Simulation summary

a shorted capacitor of polar (Pca21) ZrO2 (001) between W(110) electrodes, 8 cation planes thick, bcc W strained to fit the film, abrupt single-domain model, polarization counted from cubic fluorite, with 1 O removed for each outermost cation at its top interface
functional: LDA on r2SCAN+rVV10 geometries
remark: not checked against measurements; such voltages were far off in lab checks, mostly with the wrong sign
built-in voltage Vbi (top minus bottom electron barrier, D = 0): -0.70 V

pristine W(110), surface W atom (bonded to H and 10 W, and to C of the adsorbate; level with the adsorbate-free surface's top heavy atom; one of 2 alike) beside intact adsorbed tricarbonyl(1,3-cyclohexadiene)ruthenium, θ = 0.88 nm⁻²
functional: PBEsol ΔSCF on r2SCAN+rVV10 geometries
remark: its lab check passed, but had no case like this; partly dissociated, with a bond stretched by over 18%
EB(W 4f7/2) (EF = 0, calibrated to one experimental line): 31.18 eV
EB(W 4f7/2) − EB(substrate W 4f7/2): -0.21 eV

monoclinic HfO2 (-111) surface, originally unterminated, in which S replaces O at 6.9 per square nanometre, recoil ejection of Hf from the surface, kick along the outward normal to the Hf atom, which has 5 Hf-S bonds to the surface and lies 1.21 Å below the highest atom, 1.31 nm² cell at 0 K, one trajectory after a recoil of 16.09 eV, the departing fragment being the kicked atoms with any ligands that hung on them, less any that have broken away
functional: r2SCAN molecular dynamics
Δz_frag at t = 109.37 fs: 3.54 Å
Δz_frag at t = 133.37 fs: 4.00 Å
Δz_frag at t = 232.68 fs: 4.51 Å

pristine Co(0001), Cl atom (bonded to 3 Co of the surface) of the adsorbed product of the step AlCl3 → AlCl2* + Cl*, θ = 1.19 nm⁻²
functional: r2SCAN ΔSCF on r2SCAN+rVV10 geometries
remark: its lab check passed, but had no case like this; the product may have lower forms
EB(Cl 2p3/2) (EF = 0, calibrated to one experimental line): 198.64 eV

Al0.25Ga0.75N capped with SiO2 on its polar surfaces, N atom (bonded to 1 Al at 1.79 Å and 3 Ga at 1.88 to 2.24 Å; 2.2 Å from the defect's centre; 1.5 Å into the Al0.25Ga0.75N from the interface at the metal face (0001) of Al0.25Ga0.75N) at a Ga dangling bond (backed by three N) (charge -1; 0.2 Å into the Al0.25Ga0.75N from the interface at the metal face (0001) of Al0.25Ga0.75N) in a stack
functional: r2SCAN ΔSCF on HSE06 geometries
remark: atoms' shifts narrowly missed their lab check; one small model of the interface
defect-induced shift in the N 1s binding energy of the same atom: -1.23 eV

wurtzite gallium mononitride (space group P6_3mc), Ir(i) center, charge 0, spin 1/2, about Cs symmetry, nucleus: Ga with 4 N at 1.91 to 1.96 Å, 4.28 Å from the atom with the most spin
functional: r2SCAN on HSE06 geometries
⁶⁹Ga quadrupole coupling constant: 3.99 MHz
integrated spin magnetization in the atom's Voronoi volume: 0.000 electrons

SrTiO3 in the cubic Pm-3m structure with 4.17% of the O atoms replaced by H (2.1×10²¹ cm⁻³), regularly spaced neutral dopants, constrained to the pristine r2SCAN cell, no SO coupling
functional: HSE06 on r2SCAN geometries
remark: not checked against measurements
Fermi level referenced to the CBM in the charged, jellium-compensated undoped cell with as many conduction electrons: 0.262 eV

reaction of [Au(NH2OH)(H2O)]⁺ with NH2OH in water to give [Au(NH2OH)2]⁺ and H2O, ligand, in any protonation state: hydroxylamine
functional: DLPNO-CCSD(T)/CBS//B3LYP-D4 plus ωB97M-V/SMD solvation with no outer waters
remark: the same calculation in ωB97M-V/SMD missed its lab check; the method's mean absolute error on like measurements is 9.5 log units
log10 of the stability constant at 25 °C: 10.0

hydroxylated (0001) slab of hexagonal La2O3 (OH coverage: 10.0 nm⁻²), O atom (in AlClHO; bonded to H and Al; accepting an H bond from O) of the adsorbed product of the step O-AlMeCl* + H2O → O-AlCl(OH)* + CH4 (earlier: AlMe2Cl monomer binds at O-H and loses Me as CH4), θ = 0.83 nm⁻²
functional: r2SCAN ΔSCF on r2SCAN+rVV10 geometries
remark: its lab check passed, but had no case like this; one of several forms of this termination; the surface is metastable, as it has a lower form; the product may have lower forms; a little less sure, as it converged slowly
O 1s BE (vs. E_vac of the adsorbate-free surface, one-point calibration to experiment): 535.61 eV

molybdenum (space group Im-3m), S replacing Mo at a ⟨100⟩ dislocation of edge character, Burgers vector b = ⟨100⟩, ξ = ⟨011⟩, glide on (011), linear defect density of 1 per 8.9 Å
functional: GGA-PBEsol
shortest interatomic distance to S at the core: 2.39 Å
q_Löwdin(S) at the dislocation core: 0.08 e
distance from the dislocation core center to the most stable site: 1.6 Å
excess Voronoi volume of its most stable site in the clean dislocation core: -6.2 %

a-In–Ga–Zn–O with cation ratio In:Ga:Zn = 2:3:1, In atom (bonded to 6 O at 2.07 to 2.43 Å), quenched structure 6, no defects
functional: HSE06 on r2SCAN geometries
remark: such values missed their lab check, which had only other elements; a learned potential made the glass
C_Q(¹¹⁵In): -323 MHz

melt-quenched amorphous InGaZnO4 (quench rate 3 K/ps), O atom (bonded to 1 In and 3 Zn; to 2 In and 1 Zn without the defect; 2.15 Å from the defect) at an O vacancy with one H 3.6 Å away (charge -1; as H on metal; the missing O was bonded to 2 In and 1 Zn; the metals nearest to the vacant site are Zn at 1.4 Å, Ga at 1.5 Å, In at 2.4 Å, Zn at 2.9 Å and Zn at 3.5 Å)
functional: r²SCAN
remark: such values missed their lab check; a learned potential made the glass; metals trap two of the electrons, and in HSE06 such forms are almost never as stable as charge +1
¹⁷O C_Q: -5.05 MHz
ηQ: 0.43

Ga:CdS in the wurtzite (P6₃mc) structure at [Ga] = 2.8×10²⁰ cm⁻³, i.e. 1.39% of the Cd sites, neutral dopants in a periodic supercell, lattice constants fixed at the undoped r2SCAN+rVV10 values, without SOC
functional: LAK on r2SCAN geometries
remark: the same calculation in HSE06 missed its lab check
calculated Δ(EC − EV) of the pristine host with the same density n of jellium-compensated electrons: 0.000 eV
absorption-edge blueshift for the pristine host with as many added electrons and a uniform compensating background: 0.715 eV
optical mass of the pristine host at the same free-electron density with compensating jellium: 0.317 m0
unscreened ωp of the jellium-compensated pristine host at equal electron concentration: 1.10 eV

titanium (space group P6_3/mmc), triangular Ti island of 10 atoms on the (0001) surface, no reconstruction, monatomic height, on regular lattice sites, (6×6) surface cell, bounded by B-type steps with triangular microfacets
functional: GGA-PBEsol
E_unrelaxed − E_relaxed: 1.53 eV
mean nearest-neighbour distance between island atoms: 2.915 Å
mean height relative to the bare terrace: 2.12 Å

beta-gallia (space group C2/m), Zn(Ga) center, Ga site with O coordination number 4 and average bond distance 1.84 Å, supercell moment 1 μB for charge 0, 0 μB for charge -1, metastable atomic arrangement for charge -1
functional: HSE
remark: the host also self-traps holes; such energies were too low in their lab check
Eem for hole capture at q = -1 (vertical, if radiative): 0.13 eV
vertical photoionisation energy for hole release from charge state 0: 2.30 eV

V_O near the a-SiO2/1L-MoS2 interface, 3.5 Å from interface 2 on the amorphous SiO2 side, site bound to 2 Si, Fermi energy at the valence band edge of the MoS2 monolayer, chemical potential from molecular O2
functional: r2SCAN+rVV10
remark: one site in one model; not checked against measurements
defect formation energy in charge state 0: 6.03 eV

antipolar orthorhombic (Pbca) Hf0.5Zr0.5O2 doped with 3.12 cat.% Zn, charge-compensated by oxygen vacancies on 1.56% of the O sites, coherent with the (111) plane of the polar phase at 0% biaxial strain, in its own most stable orientation, one SQS supercell (Zr16Hf15ZnO63)
functional: r²SCAN
remark: not checked against measurements
total energy relative to the ferroelectric orthorhombic (Pca2_1) film: -6.7 meV per formula unit

polar orthorhombic (Pca21) HfO2 with Gd on 6.25% of the cation sites and compensating vacancies on 1.56% of the O sites, (111) film at -3% biaxial strain, one quasi-random Hf30Gd2O63 cell, uniform polarization reversal through the tetragonal structure
functional: GGA-PBEsol
remark: not checked against measurements
transition-state energy for polarization switching, relative to the initial polar state: 41.4 meV per formula unit
energy of the switched state relative to the initial state, with the dopant sites unchanged: 26.0 meV per formula unit
Psp (half the switching charge along c): 52.4 μC cm⁻²

bimolecular gas-phase abstraction step H + W(CH3)6 → W(CH2)(CH3)5 + H2
functional: transition-state theory with Eckart tunneling on PW6B95-D3(BJ)//ωB97X-D3(BJ)
remark: not checked against measurements
log₁₀ of the second-order rate constant (cm³ molecule⁻¹ s⁻¹) in the infinite-pressure limit at 100 °C: -12.4
log₁₀ of the second-order rate constant (cm³ molecule⁻¹ s⁻¹) in the infinite-pressure limit at 200 °C: -12.0
log₁₀ of the second-order rate constant (cm³ molecule⁻¹ s⁻¹) in the infinite-pressure limit at 300 °C: -11.7
log₁₀ of the second-order rate constant (cm³ molecule⁻¹ s⁻¹) in the infinite-pressure limit at 400 °C: -11.5

OH-terminated amorphous Al2O3 (7.2 OH nm⁻²), C atom (bonded to 2 H and 2 C; C-C 1.52 to 1.53 Å) of intact adsorbed BuPO3H2, θ = 0.45 nm⁻²
functional: PBEsol ΔSCF on r2SCAN+rVV10 geometries
remark: its lab check passed, but had no case like this; one small patch, and a learned potential made the glass; the surface is metastable, as it has a lower form
C 1s BE (vs. E_vac of the adsorbate-free surface, one-point calibration to experiment): 290.02 eV

Ta substituted for one Si atom 5.4 Å below the Si-terminated C49-TiSi2(021) surface, a<c<b cell choice
functional: RPBE on rescaled rev-vdW-DF2 geometries
remark: the same calculation in rev-vdW-DF2 missed its lab check on pure metals; the real surface would probably be partly covered by its own adatoms
Ta_Si defect formation energy with chemical potentials from solid Ta and solid Si: 1.37 eV

gaseous RuH, name: ruthenium monohydride
functional: binary-encounter-Bethe (BEB) theory on G0W0 levels//ωB97X-D3(BJ)
remark: not checked against measurements
total electron-impact ionization cross section at 50 eV: 8.00 Å²
total electron-impact ionization cross section at 70 eV: 8.10 Å²
total electron-impact ionization cross section at 100 eV: 7.73 Å²
total electron-impact ionization cross section at 200 eV: 6.09 Å²
total electron-impact ionization cross section at 500 eV: 3.59 Å²
total electron-impact ionization cross section at 1000 eV: 2.18 Å²

H-containing amorphous SiOCN (11 at.% H, simulated as Si40O40N18C10H14), reaction Si-C + HCl → Si-Cl + H-C of one molecule with one Si-C bond, for a representative 2.02 Å bond between the Si under attack (bound to 2 O, 2 C) and the leaving-group C (bound to 4 Si, at 100°, 110° and 122° to the bond)
functional: r2SCAN+rVV10
remark: not checked against measurements; the glass is a bond-switching model
pre-reaction complex (PRC) formation energy from the free gas molecule and the empty glass host: -0.43 eV

fluorinated anatase TiO2(101), with 5.2 terminal F and 5.2 bridging F per nm², etch step *TiF2 + HF(g) → *TiF2-F + H (on 1 O) (HF splitting its H-F bond), 1.16 nm² cell
functional: rev-vdW-DF2//r2SCAN+rVV10
remark: not checked against measurements
energy of adsorption before reaction (negative = favourable): -0.20 eV
ΔE (separated reactants → product): 0.54 eV